At the PBE+D3(BJ) level, NbWS2Se2 in P-6m2 (-1.5% uniaxial strain along [0001]) shows a calculated VBM–CBM gap of 0.00 eV. According to rev-vdW-DF2, Nb4Ga3Al in Pmmm has a calculated VBM–CBM gap of 0.00 eV.